DFT results

compound; space group; case; functional; electron affinity [eV]
tetragonal ordered In0.2Al0.8P; I-4, tetragonal; (100) facet, 13.1 Å thick film; r2SCAN+D3(BJ)-ATM; 4.3
tetragonal K2HgGeSe4; I-42m, tetragonal; (100) facet, 15.9 Å thick film; r2SCAN+SOC; 3.8
tetragonal Rb2OsO4 (rubidium osmium oxide); I-42m, tetragonal; (101) facet, 5.1 Å thick film; r2SCAN; 2.1
SrSeO3; P21/m; (001) surface, 18.7 Å film; TASK; 0.8